## hafnium titanium molybdenum silicide (HfTiMo2Si4) (space group Pm, #6)
PBEsol results
formation energy: -0.60 eV atom⁻¹

## NbRu2Co intermetallic (space group P4/mmm, #123)
PBEsol results
volume per atom: 13.4 Å^3/atom

## Cu3Au-type PtNi3, at 8 GPa
MEAM (force field) results
remark: without LO-TO splitting
highest-frequency Γ mode without LO–TO splitting: 299 cm^-1

## molybdenum selenide (MoSe2), two-dimensional structure, uniaxial strain of +2.4% in the sheet plane, transverse to the shortest primitive vector
GFN1-xTB (tight binding) results
frequency of the lowest Γ-point optical mode (negative values denote imaginary frequencies): 136.0 cm^-1

## rock-salt HfN (space group Fm-3m), at 20 GPa
LDA results
DOS near EF (about ±0.2 eV): 0.275 states/eV per atom
average band velocity magnitude at EF: 11.77 10⁵ m/s

## HfZrN2Br2, sheet
LDA results
IP: 6.40 eV

## tin lead oxide (Sn3PbO4), two-dimensional structure, uniaxial strain of -1.6% in the sheet plane, transverse to the shortest primitive vector
optB86b-vdW results
remark: doubtful
IP: 5.60 eV

## PtHgSeTe (space group P4/mmm, #123), in the unit cell of PtPbSeTe
SCAN results
DOS near EF (about ±0.2 eV): 0.546 states/eV per atom
average band velocity magnitude at EF: 8.505 10⁵ m/s

## hafnium tantalum niobium carbide (HfTa2Nb3C6) (space group Cm, #8), +3% equibiaxial strain in (100)
PBEsol results
maximum first-shell Ta–neighbour separation r_max: 2.278 Å
out-of-plane strain normal to (100): -2.045 %

## GeSiO4 (space group I-4, #82)
PBEsol results
remark: doubtful
mh* (harmonic average over directions): 5.455 m0

## HfAu2 (space group I4/mmm), at 2 GPa
r2SCAN results
volume per atom: 18.1 Å^3/atom

## barium zirconium tin oxide (Ba2ZrSnO6) (space group P4/mmm, #123)
rigid-ion Morse (force field) results
bulk modulus B0: 166 GPa

## aluminum indium oxide (AlInO3) (space group R3c, #161)
MACE-MPA-0 (machine-learned potential) results
remark: without LO-TO splitting
highest-frequency Γ mode without LO–TO splitting: 650 cm^-1

## magnesium zinc gallium oxide (MgZnGa4O8) (space group F-43m, #216)
PBEsol results
calculated direct band gap: 2.939 eV
observed: Zn0.5Mg0.5Ga2O4 (alloy, spinel, Fd-3m): optical gap 4.75 eV (single crystal, 298 K, direct, from α² extrapolation, optical absorption)

## HgPSe2 (space group R-3m, #166)
PBE results
DOS near EF (about ±0.2 eV): 0.499 states/eV per atom
average band velocity magnitude at EF: 6.702 10⁵ m/s

## CuAu-ordered InGaSb2 (space group P-4m2), -1.6% uniaxial strain along [100]
PBEsol results
remark: without LO-TO splitting
highest-frequency Γ mode without LO–TO splitting: 207 cm^-1

## NaSr2SiI (space group P4mm, #99), shear strain of +6.75% between the [100] and [001] directions
vdW-DF-C09 results
strain energy per atom: 1.168 meV/atom
shearing stress (τ): 0.125 GPa

## cadmium chloride (CdCl2), two-dimensional structure, uniaxial strain of +3% in the sheet plane, transverse to the shortest primitive vector
HSE06 results
CBM depth below vacuum: 3.61 eV

## Al3PAs2 (space group P3m1, #156)
RPBE results
electron band mass: 0.34 m0

## lithium lead aluminum arsenide (LiPbAlAs2) (space group Pmmm, #47)
LDA results
lattice constant a: 3.697 Å
c lattice constant: 7.126 Å
mass per unit volume: 5.347 g/cc
mean nearest-neighbour distance: 2.609 Å

## InGaSSe, two-dimensional structure
PBEsol results
remark: doubtful
CBM depth below vacuum: 4.47 eV

## FeTeO3F (space group P2_1/c, #14)
r2SCAN results
magnetic moment: 0.00 μB per atom

## AlTaO2Se2 (space group Cmmm, #65)
TPSS results
DOS near EF (about ±0.2 eV): 0.160 states/eV per atom

## BeIn2P2S (space group P-6m2, #187)
PBE results
remark: doubtful: the gap is so narrow that the bands may be inverted
mh* (harmonic average over directions): 0.363 m0